Calculated properties

According to DD-r2SCANH, Rb2FeF5 (P4/mmm) has a largest atomic spin magnetic moment of 4.467 μB. Experiment gives Rb2FeF5 (Pnma) an ordered moment of 3.5 μB (for Fe, 0 K, neutron diffraction).

At the HSE06 hybrid DFT level, IrCr2BiO8 (Cmmm) (remark: doubtful) shows a largest atomic spin magnetic moment of 2.797 μB.